With r2SCAN+rVV10, we obtain for the reaction Co(CO)3(NO) → Co(CO)2(NO)* + CO (neutral ligand's displacement) on β-Si3N4(0001) with mixed NH2 (6.0 per nm²) and NH (6.0 per nm²) termination (surface cell area 1.50 nm²) a transition-state interatomic distance of the Co–N bond made in the reaction of 2.17 Å, a transition-state interatomic distance of the Co–C bond broken in the reaction of 2.37 Å and a lower bound on the imaginary frequency of the transition state of 178 cm⁻¹.